First-principles data

r²SCAN gives trigonal Ba3CaGe2O6 (No. 164) a ratio of bulk to shear moduli (K/G) of 1.70, a compressional wave velocity of 4.95 km s⁻¹, a speed of sound (transverse waves) of 2.84 km s⁻¹, an average speed of sound of 3.16 km s⁻¹, a θ_Debye of 360 K and a minimal lattice thermal conductivity (k_min) of 0.87 W/m·K. r²SCAN predicts that tetragonal Ca2Ni3CuSi4 (No. 115) (remark: metallic, and in good metals electrons carry most of the heat) has a ratio of bulk to shear moduli (K/G) of 2.05, a compressional wave velocity of 6.37 km s⁻¹, a speed of sound (transverse waves) of 3.46 km s⁻¹, an average speed of sound of 3.86 km s⁻¹, a θ_Debye of 465 K and a minimal lattice thermal conductivity (k_min) of 1.2 W/m·K. r²SCAN predicts that Sc3GeC (Pm-3m) (remark: metallic, and in good metals electrons carry most of the heat) has a ratio of bulk to shear moduli (K/G) of 1.23, a compressional wave velocity of 7.46 km s⁻¹, a speed of sound (transverse waves) of 4.66 km s⁻¹, an average speed of sound of 5.14 km s⁻¹, a θ_Debye of 590 K and a minimal lattice thermal conductivity (k_min) of 1.4 W/m·K. r²SCAN gives tetragonal Nb7Au (No. 123) (remark: metallic, and in good metals electrons carry most of the heat) a ratio of bulk to shear moduli (K/G) of 3.82, a compressional wave velocity of 5.00 km s⁻¹, a speed of sound (transverse waves) of 2.20 km s⁻¹, an average speed of sound of 2.48 km s⁻¹, a θ_Debye of 283 K and a minimal lattice thermal conductivity (k_min) of 0.76 W/m·K. r²SCAN gives orthorhombic Ti4Pd5Al (No. 47) (remark: metallic, and in good metals electrons carry most of the heat) a ratio of bulk to shear moduli (K/G) of 2.74, a compressional wave velocity of 5.46 km s⁻¹, a speed of sound (transverse waves) of 2.70 km s⁻¹, an average speed of sound of 3.03 km s⁻¹, a θ_Debye of 364 K and a minimal lattice thermal conductivity (k_min) of 0.98 W/m·K. r²SCAN gives monoclinic CoSbTe (No. 10) (remark: metallic, and in good metals electrons carry most of the heat) a ratio of bulk to shear moduli (K/G) of 1.46, a compressional wave velocity of 4.74 km s⁻¹, a speed of sound (transverse waves) of 2.84 km s⁻¹, an average speed of sound of 3.14 km s⁻¹, a θ_Debye of 339 K and a minimal lattice thermal conductivity (k_min) of 0.76 W/m·K. r²SCAN predicts that NbMnSi (P-62m) (remark: metallic, and in good metals electrons carry most of the heat) has a ratio of bulk to shear moduli (K/G) of 1.44, a compressional wave velocity of 6.69 km s⁻¹, a speed of sound (transverse waves) of 4.02 km s⁻¹, an average speed of sound of 4.44 km s⁻¹, a θ_Debye of 544 K and a minimal lattice thermal conductivity (k_min) of 1.4 W/m·K. r2SCAN+rVV10 gives orthorhombic SrAl2Se4 (No. 66) a ratio of bulk to shear moduli (K/G) of 1.60, a compressional wave velocity of 4.06 km s⁻¹, a speed of sound (transverse waves) of 2.37 km s⁻¹, an average speed of sound of 2.63 km s⁻¹, a θ_Debye of 262 K and a minimal lattice thermal conductivity (k_min) of 0.55 W/m·K.